{"compound": "α-quartz SiO2", "space_group": "P3221", "system": "Al on Si's site next to N on O's site, charge 0, spin 1, about C1 symmetry, nucleus: O with 2 Si at 1.59 to 1.62 Å, 2.68 Å from the atom with the most spin", "method": "DD-PBE0 on HSE06 geometries", "a_iso(¹⁷O) [MHz]": -1.37, "¹⁷O dipolar hyperfine coupling T (A∥ = a_iso + 2T) [MHz]": -2.61, "¹⁷O quadrupole coupling constant [MHz]": -5.39, "Voronoi spin population of the atom [electrons]": 0.029}
{"compound": "pair of neutral Ga and I atoms in vacuum", "system": "lowest-energy state found, classical scattering from the repulsive branch, as a function of c.m. collision energy", "method": "scalar-relativistic Hartree-Fock", "remark": "not checked against measurements", "transport cross section at 100 eV [Å²]": 4.74, "transport cross section at 300 eV [Å²]": 2.98, "transport cross section at 1000 eV [Å²]": 1.66, "transport cross section at 3000 eV [Å²]": 0.868}
{"compound": "unsupported 6-cation-layer ZrO2 (100) slab cleaved from the antipolar Pbca phase", "system": "bare slab, lateral cell dimensions optimized, areas based on the original cut, indices in the 10.1 × 5.3 × 5.1 Å basis", "method": "r²SCAN+rVV10", "remark": "not checked against measurements", "average surface M–O_2c bond length [Å]": 1.98, "average net atomic charge (Bader) of surface oxygen with 2 cation neighbors [e]": -1.22, "average surface M–O_4c bond length [Å]": 2.23, "average net atomic charge (Bader) of surface oxygen with 4 cation neighbors [e]": -1.38}
{"compound": "single Y atom on free-standing ML 1H-MoS2 with one empty S column", "system": "relaxed adsorption geometry", "method": "r²SCAN+rVV10", "remark": "this method missed its lab check", "distance from the sheet's mid-plane [Å]": 2.29}
{"compound": "the gas-phase reaction IrF5 → IrF4 + F", "method": "PBE0-D3(BJ)", "remark": "not checked against measurements", "bond dissociation enthalpy at 298 K [kJ/mol]": 174.8, "reaction entropy ΔS_r (298 K, 1 bar) [J/(mol K)]": 119}
{"compound": "La–Al co-doped polar o-phase HfO2 (Pca2_1) with La on 3.12% and Al on 3.12% of cation sites, compensated by vacancies on 1.56% of O sites", "system": "all stresses relaxed to zero, one SQS model Hf30LaAlO63, homogeneous (not domain-wall) switching with polar and spacer layers swapped", "method": "r²SCAN+rVV10", "remark": "not checked against measurements; another path to the same state is lower", "energy barrier for polarization reversal [meV per formula unit]": 83.7}
{"compound": "bare (100) face of TiN", "system": "reaction [C5H7O2]* + WCl5 → Cl* + [C5H7O2]WCl4* at a full inhibitor layer of acetylacetone (enol) (bound by Hacac → C5H7O2* + ½ H2; 3.4 per nm²), A = 1.78 nm² per cell", "method": "r²SCAN+rVV10", "Bader charge of the reacting Ti atom at the transition state [e]": 1.93, "Bader charge of the reacting O atom at the transition state [e]": -1.18, "Bader charge of the reacting W atom at the transition state [e]": 2.04, "Bader charge of the reacting Cl atom at the transition state [e]": -0.65}
{"compound": "HfO2", "space_group": "Pca21", "system": "C on O's site next to a vacancy of O, charge -1, spin 1/2, on the O site with 3 Hf at a mean 2.10 Å and the O site with 4 Hf at a mean 2.18 Å, about C1 symmetry, nucleus: O with 4 Hf at 2.13 to 2.27 Å, 2.15 Å from the atom with the most spin", "method": "hybrid DFT (HSE06)", "remark": "this charge is never the stable one; the electron may be partly the host's own", "smallest-magnitude principal value of the ¹⁷O hyperfine tensor [MHz]": -14.7, "¹⁷O HFC principal value A_ii (second largest in magnitude) [MHz]": -14.8, "¹⁷O A-tensor eigenvalue of largest magnitude [MHz]": -21.4, "core spin-polarisation contribution to A_iso(¹⁷O) [MHz]": 1.45}
{"compound": "third transition state in the aqueous cleavage of the B-O bond of B(OH)2-OSi(OH)3 (a cluster model of borosilicate glass) by water (helped by H2PO4⁻)", "system": "3 further explicit waters, etchant at 1 mol/L, associative path; at this point: B-O breaks and H transfer", "method": "ωB97M-V/SMD//B3LYP-D4", "Wiberg bond index of the B–O bond to the leaving group": 0.56, "q_IAO(central B) [e]": 0.89, "IAO charge q(O) of the leaving atom [e]": -0.85}
{"compound": "the gas-phase reaction As(vinyl)3 → AsH(vinyl)2 + C2H2", "method": "PBE0-D3(BJ)", "remark": "not checked against measurements", "single-step barrier height in enthalpy at 298 K [kJ/mol]": 331.9, "S_TS − S_reactants at 298 K and 1 bar, single step [J/(mol K)]": -9}
{"compound": "pair of neutral Ni and Se atoms in vacuum", "system": "collision: head-on, energy: CM frame, electronic state: lowest found", "method": "scalar-relativistic CCSD(T)", "remark": "not checked against measurements", "r_min(E = 3 eV) [Å]": 1.561, "r_min(E = 10 eV) [Å]": 1.418, "r_min(E = 30 eV) [Å]": 1.228, "r_min(E = 100 eV) [Å]": 0.994}
{"compound": "dissociative electron ionisation of isolated Rh(SiH3)(CO) (products: Rh(CO), SiH3⁺, 2 e⁻)", "method": "B2GP-PLYP-D3(BJ)//ωB97X-D3(BJ)", "remark": "not checked against measurements", "0 K thermochemical limit for the reaction [eV]": 11.08}
{"compound": "a-Si4O5N2", "system": "one triplet O2 molecule, static structure, most stable location in one simulation box, center-to-nearest-atom distance in undisturbed glass: 2.77 Å, shortest O···O contact: 2.81 Å", "method": "r²SCAN+rVV10", "remark": "a learned potential made the glass; the search can miss sites where the gas takes an electron or reacts", "QTAIM charge of the molecule [e]": -0.03, "proportion of the isolated molecule's spin that remains localised on it": 0.99, "bond length r of the molecule [Å]": 1.225, "maximum displacement magnitude among the glass matrix atoms [Å]": 0.07, "E_strain (glass) [eV]": 0.02}
{"compound": "gas-phase ion-pair process e⁻ + Ga(OH)2 → Ga(OH)⁺ + OH⁻ + e⁻", "method": "PBE0-D3(BJ)//ωB97X-D3(BJ)", "remark": "not checked against measurements", "0 K thermochemical limit for the reaction [eV]": 10.05}
{"compound": "bare α-Al2O3(0001)", "system": "ordered monolayer of the sulfonic acid C18H38O3S (R-SO3H → RSO3* + H*, R = octadecyl, H* on a surface anion)", "method": "r²SCAN+rVV10 on rev-vdW-DF2 geometries", "remark": "not checked against measurements; a small difference, which magnifies errors", "differential reaction energy per molecule from 2.56 to 3.41 molecules/nm² (negative = favorable) [eV]": -5.0, "differential reaction energy per molecule from 3.41 to 5.11 molecules/nm² (negative = favorable) [eV]": -2.7}
{"compound": "NiAl", "space_group": "Pm-3m", "system": "free-standing 0.46 nm diameter [100] nanowire, 4 atoms per repeat, as Al2Ni2, 300 K, current along the wire", "method": "DFT (r2SCAN)", "remark": "not checked against measurements; the relaxation wasn't fully converged; magnetic here, unlike the bulk, perhaps spuriously; its moments gain little, and may vanish with more k-points", "ballistic conductance at E − E_F = -0.2 eV [G₀]": 2.87, "ballistic conductance at E − E_F = -0.1 eV [G₀]": 3.42, "ballistic conductance at E − E_F = +0.1 eV [G₀]": 4.26, "ballistic conductance at E − E_F = +0.2 eV [G₀]": 4.06}
{"compound": "a free-standing (001) film of 6 cation layers cut from polar orthorhombic (Pca21) HfO2", "system": "polar axis c, 1×2 cell, with 2 × (OH⁻ added on the positive face and H⁺ added on the negative face), doped with 2 In for Hf and 1 O vacancy per 52 Å² cell, dopants in the middle layers", "method": "LDA on r²SCAN+rVV10 geometries", "remark": "not checked against measurements; sensitive to the arrangement of H; its sign can depend on which middle layer the dopants took", "Δ[E_vac(+P face) − E_vac(−P face)] on doping [eV]": -1.37}
{"compound": "amorphous InGaZnO4 of low density (4.75 g/cm³)", "system": "Ga atom (bonded to 4 O at 1.84 to 1.85 Å), defect-free, quenched sample 1", "method": "DFT (r2SCAN)", "remark": "such values missed their lab check; a learned potential made the glass", "NQCC C_Q for Ga-71 [MHz]": -6.3, "η (EFG)": 0.55}
{"compound": "4H-silicon carbide", "space_group": "P6_3mc", "system": "N in an interstitial position adjacent to N in an interstitial position, 4H polytype, charge -1, spin 1/2, about C1 symmetry, nucleus: C with 4 Si at 1.83 to 1.96 Å, 2.3 Å from the atom with the most spin", "method": "r²SCAN on HSE06 geometries", "remark": "this charge is never the stable one; in a test radical the isotropic part was over 25% off the all-electron value", "¹³C isotropic hyperfine parameter a_iso [MHz]": 82.0, "b(¹³C) (where A∥ = a + 2b) [MHz]": 11.8}
{"compound": "the aqueous oxidation of the Ge-Si bond of GeH2(SiH3)-SiH3 (a cluster model of SiGe) by HO2⁻", "system": "no further explicit waters, etchant at 1 mol/L, an alternative to the lowest path found, multistep oxidation", "method": "ωB97M-V/SMD//B3LYP-D4", "remark": "this method missed its lab check; rough, as a constrained structure stands in for a saddle; with so few waters the separated reactants lie too high, so the etchant seems too reactive; ωB97M-V's barriers for Ge and SiGe are far above those from measured etch rates", "largest free energy barrier at 25 °C measured from the reactants or any preceding minimum [kJ/mol]": 35.3}
{"compound": "gas-phase reaction SiH2I2 → SiHI2 + H", "method": "r²SCAN-D4//PBE0-D3(BJ)", "bond dissociation enthalpy at 298 K [kJ/mol]": 341.9}
{"compound": "capture of a free electron by vapor-phase FeI2(CO)3 with dissociation to FeI2(CO)2⁻ + CO", "method": "B2GP-PLYP-D3(BJ)//ωB97X-D3(BJ)", "remark": "not checked against measurements; a ground state's spin is unsure; spin-contaminated", "0 K thermochemical limit for the reaction [eV]": -2.40}
{"compound": "gas-phase reaction GaMe3(OH2) → GaMe3 + H2O", "method": "a collision-limit estimate on ωB97M(2)//PBE0-D3(BJ)", "remark": "not checked against measurements", "log10 k_∞ (s⁻¹), upper bound, 200 °C": 12.2, "log10 k_∞ (s⁻¹), upper bound, 300 °C": 12.9}
{"compound": "Ru(C6H6)(chd) adsorbed on Ru(10-11)", "system": "chd: 1,3-cyclohexadiene", "method": "rev-vdW-DF2", "remark": "this method missed its lab check", "energy of adsorption (negative = exothermic) [eV]": -1.96, "formation energy w.r.t. Ru(s) + CH4(g) + H2(g) [eV]": 11.80}